Simulation summary

Crystal	Case	Method	Remark	Ec (intrinsic, max. path slope, forward) [MV/cm]	Intrinsic coercive field from the maximum slope of the switching path, backward [MV/cm]
Hf₀.₅Zr₀.₅O₂ (polar orthorhombic, No. 29) doped with Al and W on 12.5% and 6.25% of the cation sites respectively	no applied stress, one quasirandom Hf₁₃Zr₁₃Al₄W₂O₆₄ supercell, single-domain homogeneous reversal, Pbcm-mediated, O crossing from one side of the cation planes to the other	r2SCAN+rVV10	this method missed its lab check; real films switch at far lower fields	15.6	15.5
polar orthorhombic (Pca21) HfO2 with Mg on 3.12% of the cation sites and W on 3.12% of the cation sites	stress-free, one quasi-random Hf30MgWO64 cell, uniform polarization reversal with the polar and spacer layers swapping roles	DFT (r2SCAN)	the same calculation in r2SCAN+rVV10 missed its lab check; real films switch at far lower fields	18.5	18.3